| Crystal | Space group | System | Theory | Remark | Result |
|---|---|---|---|---|---|
| H_O in low-density a-InGaZnO4 (5.24 g/cm³) | - | two H–In bonds (1.86 Å, 1.94 Å), first O neighbour of H at 2.71 Å, defect in the +1 charge state | r2SCAN | a learned potential made the glass; this method's wavenumbers just missed their lab check | highest harmonic wavenumber of H 1514 cm^-1; net atomic charge of H from Bader analysis -0.44 e |
| clean Cu2O(111) surface | - | ordered monolayer of the carboxylic acid C11H5F17O2 (R-COOH → RCOO* + H*, R = 1H,1H,2H,2H-perfluorodecyl, H* on a surface anion), 3.23 molecules per square nanometre, with 1 in the computational cell | rev-vdW-DF2 | not checked against measurements; a non-stoichiometric surface may be more stable; includes a rearrangement of the surface | reaction energy per molecule relative to the uncoated surface and gas-phase molecules (negative = favorable) -2.23 eV; areal reaction energy ΔE/A (uncoated surface and gas as reference, ΔE < 0 favorable) -7.2 eV/nm² |
| pristine Rh(111) | - | surface Rh atom (bonded to 9 Rh, and to C of the adsorbate; 0.1 Å above the adsorbate-free surface's top heavy atom) beside intact adsorbed CF3COOH, θ = 1.01 nm⁻² | RPBE ΔSCF on r²SCAN+rVV10 geometries | its lab check passed, but had no case like this | Rh 3d5/2 core-level binding energy (CLBE, Fermi-level reference, aligned to one measured peak) 307.04 eV; ΔBE(Rh 3d5/2) vs. the substrate peak -0.18 eV |
| face-centered cubic Au | - | substitutional vanadium atom | RPBE | - | local moment of the impurity atom 2.5 μ_B; defect-induced magnetic moment change ΔM 3.3 μ_B |
| non-crystalline In–Ga–Zn oxide with [In]:[Ga]:[Zn] = 2:1:1 | - | O atom (bonded to 1 In, 1 Ga and 2 Zn; 3.09 Å from the defect) at interstitial H (charge -1; as a hydroxyl; nearest metals In at 2.5 Å, In at 2.7 Å, Zn at 2.8 Å, Zn at 2.8 Å and In at 2.9 Å) | r2SCAN | not checked against measurements; a learned potential made the glass; the structure isn't a minimum in HSE06; metals trap two of the electrons, and in HSE06 such forms are almost never as stable as charge +1; includes a lasting rearrangement of the glass; without the cell's charged background, about 0.2 eV higher per unit of positive charge; with the core hole its sign may differ | ΔEB(O 1s, initial state) with respect to the pristine-film O average 0.23 eV; initial-state contribution to the O 1s binding energy shift, referenced to the same atom with no defect present -0.07 eV |
| AlMe3 adsorbed on amorphous Al2O3 with 7.2 OH per nm² | - | coverage 0.90 per nm², reacted: split into AlC2H6 (on O) and CH3 (on Al), 1 Al-C bond opened | ωB97M-V//r²SCAN+rVV10 | not checked against measurements; one small patch, and a learned potential made the glass; counts from the monomer, though the vapour can be largely dimers; the surface is metastable, as it has a lower form; other products may be lower | reactive adsorption energy from the gas (negative if exothermic) -2.05 eV |
| Si | #227 | Fe substituting for Si at an undissociated screw dislocation, Burgers vector 1/2⟨110⟩, line along ⟨110⟩, core structure: glide set, reconstructed with a double period, one defect per 15.4 Å of line | r2SCAN | not checked against measurements | Fermi level above the bulk VBM at which the defect in the bulk changes between charge states +1 and 0 0.07 eV; Fermi level above the bulk VBM at which the defect in the bulk changes between charge states 0 and -1 0.34 eV |
| amorphous In-Ga oxide (In:Ga = 2:1) | - | O atom (bonded to 1 In and 3 Ga; 3.90 Å from the defect) at an O vacancy (charge 0; the missing O was bonded to 3 In and 1 Ga; nearest metals In at 1.7 Å, In at 2.0 Å, Ga at 2.2 Å, In at 2.7 Å and Ga at 3.3 Å) | LAK on r²SCAN geometries | such values missed their lab check; a learned potential made the glass; includes a lasting rearrangement of the glass | C_Q(¹⁷O) -2.21 MHz |
| reaction TaI5(g) + 13/8 Si2H6(g) → TaSi2(s) + 5/4 SiI4(g) + 39/8 H2(g), per TaI5 consumed | - | - | ωB97M-V with measured sublimation enthalpies and rev-vdW-DF2's formation energy of the solid | this method missed its lab check | reaction enthalpy at 298 K -2.83 eV |
| SiH3CH2CHCH2 adsorbate on Si-terminated RhSi(011) with the MnP structure (lattice axes b < a < c) | - | - | RPBE//rev-vdW-DF2 | the same calculation in rev-vdW-DF2 missed its lab check | adsorption energy (negative values indicate binding) -0.10 eV; formation energy referenced to gas-phase CH4, SiH4 and H2 3.27 eV |
| Si-N bond scission by aqueous HCl in Si(OH)3-NH2 (a model cluster for Si3N4) | - | reactants plus 3 explicit H2O, preformed etchant complex conc. 1 M, associative mechanism | PBE0-D3(BJ)/SMD//B3LYP-D4 | this method missed its lab check | Gibbs free energy of the reactant complex relative to the separated reactants at 25 °C -31.2 kJ/mol; ΔG of TS1 for Si-Cl bond formation at 25 °C with respect to the separate reactants -0.7 kJ/mol; free energy of the adduct intermediate relative to the isolated reactants at 25 °C -10.1 kJ/mol; G_rel(TS2) at 25 °C (Si–N bond rupture, isolated reactants = 0) 24.5 kJ/mol; ΔG of the product complex vs. separated reactants (25 °C) -12.0 kJ/mol |
| wurtzite GaN | P63mc | Li on Ga's site, charge +1, spin 3/2, about Cs symmetry, nucleus: Ga with 4 N at 1.93 to 1.95 Å, 1.95 Å from the atom with the most spin, mean of 2 alike | r²SCAN on HSE06 geometries | a lower, rearranged state exists; the ground state is unsure | ⁶⁹Ga nuclear quadrupole coupling eQV_zz/h 10.9 MHz; net spin within the atom's Voronoi cell -0.006 electrons |
| polar orthorhombic (Pca21) Hf0.5Zr0.5O2 with Mn on 9.38% of the cation sites and compensating vacancies on 4.69% of the O sites | - | stress-free, one quasi-random Zr15Hf14Mn3O61 cell, single domain, axis 1 the long one and 3 along the polarization as counted from fluorite | LDA | not checked against measurements; the gap is narrow, which makes responses unsure | elastic modulus C11 336 GPa; elastic modulus C22 363 GPa; elastic modulus C33 357 GPa; elastic modulus C23 128 GPa; elastic modulus C13 122 GPa; elastic modulus C12 151 GPa |
| CC(CF3)O on the (211) surface of iridium | - | - | r²SCAN+rVV10//rev-vdW-DF2 | the same calculation in rev-vdW-DF2 missed its lab check | formation energy (gas-phase reference states: CH4, H2O, HF, H2) 4.80 eV |
| gas-phase reaction CH3C(CH3)NC(CH3)O → CH3C(CH3)N + CH3CO | - | - | CCSD(T)//PBE0-D3(BJ) | not checked against measurements | ΔHr(T = 298 K) 316.5 kJ/mol |
| rutile SnO2 | #136 | niobium dopant on a tin site next to an indium dopant on a tin site, charge 0, atom: In with 6 O at 2.10 to 2.25 Å, part of the defect | r²SCAN ΔSCF | such values missed their lab check, which had only other elements | In 3d core-level binding energy shift relative to substitutional In on the Sn site in charge state -1 0.79 eV; initial-state component of the In 3d XPS chemical shift, referenced to indium substituting for tin in the -1 charge state 0.82 eV; In 3d XPS shift due to final-state effects (referenced to indium substituting for tin in the -1 charge state) -0.03 eV |
| reaction [Ga(NH3)(H2O)5]³⁺ ⇌ [Ga(NH3)(OH)(H2O)4]²⁺ + H⁺ in aqueous solution | - | - | PBE0-D3(BJ)/SMD//B3LYP-D4 with no outer waters and a literature proton hydration energy | the same calculation in ωB97M-V/SMD missed its lab check; the method's mean absolute error on like measurements is 4.1 log units | −log₁₀ Ka (T = 25 °C) -1.9 |
| Cu | Fm-3m | jump of one solute Pd atom into a neighboring Cu vacancy, 2.53 Å jump with fractional vector 0, 0.5, 0.5 | PBEsol | not checked against measurements | migration barrier 0.92 eV |
| Si3Ge (P-4m2) with Al on 2.08% of the Ge sites (2.5×10²⁰ cm⁻³) | - | ordered alloy, periodic array of neutral dopants, at the undoped r2SCAN lattice, no spin-orbit coupling | r2SCAN | the same calculation in HSE06 missed its lab check | calculated band gap change of the undoped host at the same hole concentration in a jellium background 0.005 eV; optical effective mass of the undoped host with the same number of holes in a jellium background 0.317 m₀; unscreened plasma frequency ħω_p (undoped host, same hole density, compensating jellium) 1.04 eV |
| bare Ru(0001) surface | - | triethylaluminium adsorbed on a full inhibitor layer of aniline (bound by aniline → C6H6N* + ½ H2; 1.9 per nm²), 1.57 nm² supercell, gas pressure 10 Pa | transition-state theory on rev-vdW-DF2//r²SCAN+rVV10 | not checked against measurements; with estimated vibrations | log10 of the fractional coverage of physisorbed or chemisorbed intact molecules in equilibrium with the gas at 250 °C, not counting reactions -0.2 |
| amorphous In-Ga-Zn oxide (In:Ga:Zn = 3:2:1) | - | In atom (bonded to 5 O at 2.09 to 2.35 Å), defect-free, quenched sample 2 | HSE06 on r²SCAN geometries | such values missed their lab check, which had only other elements; a learned potential made the glass | ¹¹⁵In C_Q 86 MHz |
| gas-phase ligand-exchange reaction YCl3 + AlH3 → YHCl2 + AlH2Cl | - | - | PBE0-D3(BJ)//ωB97X-D3(BJ) | not checked against measurements | ΔHr(T = 298 K) 69.3 kJ/mol |
| substitutional Cu at the Si site 1.9 Å below the Co/Si-terminated CoSi2(110) surface | - | - | rev-vdW-DF2 | this method missed its lab check on pure metals | Cu_Si defect formation energy with chemical potentials from solid Cu and solid Si 1.51 eV; segregation energy E_seg with respect to the same type of site at a depth of 3.8 Å (negative if this site is favoured) 0.13 eV |
| w-CoO(0001) with a bridging OH density of 5.7 × 10¹⁴ cm⁻² (Co native oxide model) | - | reaction Ru(dmbd)(CO)3 → C9H9O3Ru* + H* (by C-H scission; Ru(dmbd)(CO)3 = tricarbonyl(2,3-dimethylbutadiene)ruthenium), supercell area of 1.40 nm² | rev-vdW-DF2//r²SCAN+rVV10 | not checked against measurements; this method nearly closes the oxide's gap | adsorbed-product state energy with respect to the isolated reactants 0.03 eV |